Simulation summary

r2SCAN+rVV10 run on Cr(CO)6 precursor or reactant on an unpassivated cubic TaN (100) surface, distorted, coverage 0.65 × 10¹⁴ cm⁻², molecular state (remark: the thin slab distorts; the surface is metastable, as it has a lower form; at best metastable, as a reacted form is lower in r2SCAN+rVV10) finished: shortest C-Ta bond length between adsorbate and surface = 2.11 Å, shortest O-Ta bond length between adsorbate and surface = 2.01 Å, shortest C-N bond length between adsorbate and surface = 1.47 Å, largest C-O bond length change, adsorbed minus free molecule = 0.198 Å, largest Cr-C bond length change, adsorbed minus free molecule = 0.159 Å